Computed values

formula, space group, case, theory, remark, highest zone-center phonon [cm-1]
Ge7Si3, R3m, +0.8% biaxial strain in the (11-20) plane, r2SCAN meta-GGA, without LO-TO splitting, 464
AuBaSi₂P₃, "P2₁/m, #11", -, MACE-MPA-0 (machine-learned potential), without LO-TO splitting, 396
InGa₄Sb₅, "Imm2, #44", -, DFT-LDA, without LO-TO splitting, 225
Ir₃Hf₂Sc, "P4/mmm, #123", -, HISS, without LO-TO splitting, 299
NbTaHf₂Ge₂, "P4̄m2, #115", -, HSE06 hybrid DFT, without LO-TO splitting, 284
Zr4CN3, Pm-3m, -, r2SCAN meta-GGA, without LO-TO splitting, 534
Zn₅SeTe₄, "I4̄m2, #119", -, PET-OMat-S (machine-learned potential), without LO-TO splitting, 201
Hg₃CdSTe₃, "R3m, #160", -, DFT (PBEsol), without LO-TO splitting, 243